| Crystal | Space group | System | Functional | Calculated electronic band gap [eV] | observed |
|---|---|---|---|---|---|
| Be2MgSe3 | Cc, #9 | - | TASK | 4.14 | - |
| CGe3Pb2 | Cm, #8 | at 2 GPa | HSE06 | 0.00 | - |
| ZrO2 (zirconium(IV) oxide) | Pca2_1, #29 | - | revPBE0 | 6.31 | ZrO2 (phase not stated): band gap = 5.8 eV (gate oxide) |
| Al2Co3Ga | P4/mmm, #123 | - | LDA | 0.00 | - |
| CGe3Si4 | P3m1, #156 | - | HSE06 | 0.00 | - |
| KN3 | R-3m | - | GW (G₀W₀@r2SCAN) | 7.25 | - |
| Cu3V | Pm-3m, #221 | on the lattice of VIr3 | WC | 0.00 | - |
| AsLiSn | R-3m, #166 | -1% biaxial strain in the (10-10) plane | HSE06 | 0.00 | - |
| Cu2In2YZr | P-6m2, #187 | - | optB88-vdW | 0.00 | - |
| H3LiMg | R3c, #161 | - | HSE06 | 5.14 | - |
| Al3Ge2Mg3Zn | P-62m, #189 | - | LDA | 0.00 | - |
| Sr2Ge (distrontium germanide) | Fm-3m, #225 | -1.5% uniaxial strain along [111], other dimensions held | HSE06 | 0.73 | - |
| GaN3Sc2 | C2/m, #12 | - | HSE06 | 1.66 | - |
| Ge8PbSn3 | P3m1, #156 | -2.25% biaxial strain in the (11-20) plane, other dimensions held | r2SCAN | 0.00 | - |
| AsAu | Cmcm, #63 | - | HSE06 | 0.00 | - |
| S5SeTaTi2 | P3m1, #156 | at 1.5 GPa | HSE06+D3(BJ) | 0.00 | - |